Computed values

When delafossite PdCoO2 in R-3m is calculated with PBEsol+DMFT, the largest lasting moment of a d shell in the paramagnet is 0.091 μB, the largest instantaneous moment of a d shell is 1.032 μB and the mass enhancement of the quasiparticles is 1.245.
When an Al-on-Ge substitution (next to 3 Ir) in Mg4IrRhGe2 in P-6m2 (1-in-8 replacement) is calculated with hybrid DFT (HSE06), the density of states within about 0.4 eV of the Fermi level is 0.274 states/eV per atom.
We ran DFT (r2SCAN) on Co4W2Si3Ge in Amm2 and found that its density is 10.17 g/cm³, its mean distance to the nearest neighbour is 2.292 Å, its lattice constant a is 4.998 Å, its lattice constant b is 4.996 Å, its lattice constant c is 9.943 Å and its mean distance from Si to its 5 nearest neighbours is 2.217 Å.
We ran hybrid DFT (HSE06) on a Cl-on-Br substitution in a sheet of ZrS2Br2 (6.25% Cl-doped) and found that its height between the outermost atoms is 3.950 Å, its mean distance from the doped site to its 2 nearest neighbours is 2.615 Å and its change in area per atom is -0.435 %.